Calculated properties

* clinopyroxene CaFeGe2O6(001) surface, film thickness 10.4 Å: BLYP (remark: doubtful: it includes the strain energy of another functional's geometry) specific surface energy 0.66 J m-2
* CaY2O4 (space group Fd-3m), Pb substituting for Y, 1 in 16: r²SCAN a 9.616 Å, average distance from the impurity site to the 6 nearest atoms 2.382 Å, relative change in volume per atom 0.471 %
* ZrPt6Zn5 (space group Cmmm), (010) surface, 18.0 Å film: r²SCAN WF 4.74 eV
* ordered SrS0.25Se0.75 (space group P2/c, monoclinic), point defect Sb_Se (site 3 of 3), 1 out of 12: GGA-PBEsol (remark: doubtful: the moment doesn't fit the electron count, so bands are partly filled on this k-mesh) total magnetic moment per cell 0.711 μ_B, maximum local spin moment 0.323 μ_B
* BaNi3(11-20) surface (space group R-3m, rhombohedral), film thickness 10.2 Å: HSE computed E_gap 0.00 eV
* Cs2NiPdC4N4Br2 (space group I4/mmm, tetragonal): HSE magnetic moment 0.14 μB per atom
* Zr3O (space group P6322, hexagonal): optB88-vdW average DOS within approximately ±0.4 eV of the Fermi level 0.723 states/eV per atom
* RuB2 (space group Pmmn, orthorhombic), point defect Ga_B, x_Ga = 6.25%: GGA-PBEsol average DOS within approximately ±0.4 eV of the Fermi level 0.270 states/eV per atom
* GaB4As3PSb (space group P1, triclinic): GLLB-SC computed E_gap 1.36 eV
* Pb2SiGeO6 (space group Fm-3m, cubic): vdW-DF volume 11.8 Å³/atom
* CdZnSSe (space group Pmn21): Stillinger-Weber (force field) volume 23.8 Å³/atom
* AuCu3Zn4 (space group P4/mmm, tetragonal), point defect Sn_Zn, 1 out of 16: r2SCAN+SOC (remark: doubtful: it includes the strain energy of another functional's geometry) substitution energy E_sub 0.98 eV
* MgOsO4 (space group Cmmm), (010) surface, 16.2 Å film: rev-vdW-DF2 computed E_gap 0.00 eV
* NbIr3 (space group Pm-3m, cubic): EV93 average DOS within approximately ±0.4 eV of the Fermi level 0.432 states/eV per atom
* Ta3VW4(110) surface (space group P4/mmm, tetragonal), film thickness 11.2 Å: HSEsol computed E_gap 0.00 eV
* SrScHfPt2, (100) film, about 9 Å thick, with Au for the outermost Pt: HSE computed E_gap 0.00 eV